Computed values

Formula, Case, Method, Remark, Result
am-InGaZnO4 with a surface OH concentration of 6.9 per nm², "surface In atom (bonded to 4 O, and to O of the adsorbate; 1.4 Å below the adsorbate-free surface's top heavy atom) beside reacted CO2 (turned into CHO3 (with OH from the slab, on In and Zn)), at a coverage of 0.86/nm²", r²SCAN ΔSCF on r²SCAN+rVV10 geometries, "its lab check passed, but had no case like this; one small patch, and a learned potential made the glass; the surface is metastable, as it has a lower form; other products may be lower", EB(In 3d5/2) − EB(substrate In 3d5/2) 0.84 eV; initial-state term of ΔEB(In 3d5/2) relative to the substrate line 0.53 eV; final-state term of ΔEB(In 3d5/2) relative to the substrate peak 0.31 eV
bare bixbyite In2O3(111), "surface In atom (bonded to 5 O, and to S of the adsorbate; 0.8 Å below the adsorbate-free surface's top heavy atom; one of 2 alike) beside reacted EtSH (split into C2H5S (on In) and H (on O)), coverage 0.56 per nm²", PBEsol ΔSCF on r²SCAN+rVV10 geometries, "its lab check passed, but had no case like this; other products may be lower", EB(In 3d5/2) − EB(substrate In 3d5/2) 0.05 eV